Crystal; Symmetry; Case; Method; Surface energy [J/m2]
tetragonal Al12 La1(211) surface; I4/mmm, #139; -; r2SCAN; 0.96
monoclinic ordered CdSnSb1.5P0.5(110) surface; C2, #5; -; r2SCAN; 0.49
orthorhombic Ga4 Y3(001) surface; Immm, #71; -; r2SCAN; 0.87
TiRh2Cu; Fm-3m; (100) surface; r²SCAN+rVV10; 2.61